DFT results

1. rhombohedral Al₄FeMnN₆ (R3m, no. 160): DFT-r2SCAN integrated solar absorptance A_sol of an optically flat surface 73 %, T_vis (daylight, 200 nm thick film) 1 %, −ε1/ε2 at 555 nm 0.00, reflectance at 555 nm 26 %